Calculated properties

Formula  Case  Functional  Remark  Reaction energy (from the separated reactants to the product) [eV]
Si(100)-(2×1), with one H on each dimer atom  etch step (*O)2(*SiH)SiH + H(g) → (*O)(*SiH)SiH2 + *O• (H• breaking the Si-O back bond, from the Si side; O inserted in two of its back bonds), 1.18 nm² cell  RPBE//r2SCAN+rVV10  not checked against measurements; other bonds change too  -1.58